PBE+D3(BJ) predicts that a two-dimensional crystal of PAsO$_4$ (Pnma) (2 ML) has an electron affinity (EA) of 4.6 eV. PET-OMat-S (machine-learned potential) gives InAlN2 (P3m1) a formation enthalpy of -0.6 eV per atom. DFT (PBEsol) predicts that K$_2$NaCoF$_6$ (F$\bar{4}$3m) (remark: doubtful) has a near-Fermi-level density of states (DOS, window half-width ≈ 0.4 eV) of 0.441 states/eV per atom and an electron spin polarization in an energy window around E$_F$ of -77.87 %. DFT (PBEsol) gives the (010) surface of Pt2GeSi (P21/m) (3.6 Å film) an electron work function of 4.9 eV. r2SCAN meta-GGA predicts that Ga substituting for Si in Si2GeO6 (C2) (1 in 8) (remark: doubtful) has a net spin magnetic moment per cell of 0.351 Bohr magnetons and a maximum site-projected spin moment of 0.155 Bohr magnetons. DFT-LDA predicts that the Si$_3$GeSn$_2$ (100) surface (Imm2) (6.1 Å film with H-terminated surfaces) has an electron affinity (EA) of 3.6 eV. SevenNet-l3i5 (machine-learned potential) predicts that ordered K$_{0.5}$Na$_{0.5}$LaSn$_2$O$_6$ (Pmm2) has a volume of 14 Å³/atom. SevenNet-l3i5+D3(BJ) (machine-learned potential) predicts that a neutral Zn vacancy in rhombohedral ZnIn2S4 (R3m) (28-atom cell, from the pure elements) has a formation energy E$_f$ of 4.0 eV.